DFT results

Ni3Cu2Al4Ge2 (P-3m1) was studied in DFT-r2SCAN, where its formation energy from the elements equals -0.30 eV atom⁻¹.
Within DFT-r2SCAN, BaCuTeF (P21/m) is found to have a crystallographic density Dx of 6.27 g/cm³ and a cohesive energy of the solid of 4.40 eV atom⁻¹.
Within DFT-r2SCAN, MoAlB4 (P6/mmm) is found to have a crystallographic density Dx of 5.36 g/cm³, a cohesive energy of the solid of 5.84 eV atom⁻¹ and a Fermi-level density of states of 0.383 per eV per atom.
Within HSE06 (on a learned potential's structures, which DFT didn't relax again where its forces were small, with any size correction from that potential's own relaxations, and in HSE06's lattice), LN-type ZnSnO3 is found to have an O vacancy migration barrier along the lowest-energy path (HSE06) of 0.90 eV.